compound & space group & system & functional & remark & result & expt. \\
\hline
Ba10SbP7 & No. 5 & - & r2SCAN+rVV10 & - & average volume per atom 33.4 Å^3/atom & - \\
Rb2InSbI6 & No. 146 & at 1 GPa & HSE & - & average volume per atom 44.4 Å^3/atom & - \\
ScHf3Zr2 & No. 189 & - & r²SCAN & - & average volume per atom 22.9 Å^3/atom & - \\
CaPd2Sn & No. 166 & ε_[1-100] = +1.5%, uniaxial & GGA-PBEsol & - & DOS near EF (about ±0.2 eV) 0.488 states/eV per atom; mean Fermi speed 7.075 10⁵ m/s; energy relative to the unstrained structure 1.388 meV per atom; applied uniaxial stress (σ > 0 for tension) 1.538 GPa & - \\
ScSbSe & No. 139 & fixed ScAsSe cell & SOGGA11 & - & minimum optical phonon frequency ω_min at the Γ point (imaginary modes negative) -62.12 cm-1 & - \\
RbNaMg2As2 & P4mm & - & r²SCAN & - & average volume per atom 27.0 Å^3/atom & - \\
W2MoSi6 & No. 21 & - & r²SCAN & - & average volume per atom 13.3 Å^3/atom & - \\
L10 AuCu & - & ε_[100] = -2%, uniaxial & rMS-RPBEl & doubtful & energy relative to the unstrained structure 2.697 meV per atom & - \\
CaTiF6 & No. 225 & - & HSE & without LO-TO splitting & ω_max(Γ) 658 cm-1 & - \\
Ti2GaB6 & No. 166 & - & HSE & without LO-TO splitting & ω_max(Γ) 967 cm-1 & - \\
YZrB4 & No. 191 & - & DFT-LDA & without LO-TO splitting & ω_max(Γ) 761 cm-1 & - \\
SrMg3SnN4 & No. 8 & +0.75% (001) biaxial strain & r²SCAN & - & energy relative to the unstrained structure 0.820 meV per atom; mean in-plane stress (negative in compression) 1.223 GPa & - \\
MgZnO2 & No. 115 & ε_[001] = +2%, uniaxial & rMGGAC & - & calculated band gap Eg 2.59 eV & Mg0.5Zn0.5O (alloy): band gap = 4.5 eV (film, metastable solid solution) \\
BaSrAuAg & No. 216 & - & HISS & - & minimum optical phonon frequency ω_min at the Γ point (imaginary modes negative) 41.92 cm-1 & - \\
CdZn3Se2Te2 & R3m & +2.25% uniaxial strain along [11-20], other dimensions held & WC & - & energy relative to the unstrained structure 3.159 meV per atom; applied uniaxial stress (σ > 0 for tension) 1.656 GPa & - \\
Pb3Se2Te & C2/c & - & r²SCAN & without LO-TO splitting & ω_max(Γ) 131 cm-1 & - \\
NaBO2 & No. 122 & - & GGA-PBEsol & - & single-crystal elastic constant C33 187.6 GPa; single-crystal elastic constant C44 114.3 GPa; ν_VRH 0.247; longitudinal sound velocity vl (polycrystalline) 9.275 km/s; vt (polycrystal) 5.376 km/s; Debye temperature from elastic constants 871.6 K & - \\
LiScAuGa & No. 216 & - & PET-OMat-S (machine-learned potential) & - & B0 89 GPa & - \\
Li2Al & No. 12 & - & r²SCAN & - & average Li-site bond length (12 nearest neighbors) 2.900 Å & - \\
Y2ZnAl & No. 44 & - & PET-OMAD-S (machine-learned potential) & - & E_form -0.33 eV/atom & - \\
InGaAl2P4 & P-4m2 & - & HSE & - & calculated band gap Eg 2.27 eV & - \\
Zr2Ta2SiGe & Imma & -1% biaxial strain in the (001) plane & r²SCAN & - & minimum optical phonon frequency ω_min at the Γ point (imaginary modes negative) 63.09 cm-1 & - \\
MnNi3S4 & No. 215 & - & PET-OMat-S (machine-learned potential) & - & B0 49 GPa & - \\
ZnPb5Se6 & No. 12 & fixed CdPb5Se6 cell & r²SCAN & - & ⟨dNN⟩ 2.863 Å; average Zn-site bond length (6 nearest neighbors) 2.792 Å & - \\